Computed values

polar orthorhombic (Pca21) HfO2 with Al on 6.25% of the cation sites and Nb on 6.25% of the cation sites, (001) film at -2% biaxial strain, one quasi-random Hf28Al2Nb2O64 cell, single domain, axis 1 the long one and 3 along the polarization as counted from fluorite by DFT (LDA) (remark: not checked against measurements) -> piezoelectric constant e33 -0.97 C/m², piezoelectric constant e31 -1.10 C/m², piezoelectric constant e32 -1.53 C/m², piezoelectric constant e15 -0.19 C/m², piezoelectric constant e24 0.70 C/m²
amorphous Ga2O3, O atom (bonded to 3 Ga; to 4 Ga without the defect; 2.44 Å from the defect) at an O vacancy (charge +2; the missing O was bonded to 3 Ga; nearest metals Ga at 2.1 Å, Ga at 2.1 Å, Ga at 2.3 Å, Ga at 2.7 Å and Ga at 3.1 Å) by DFT-r2SCAN (remark: such values missed their lab check; a learned potential made the glass) -> quadrupole coupling C_Q of ¹⁷O 3.95 MHz, field-gradient asymmetry η 0.64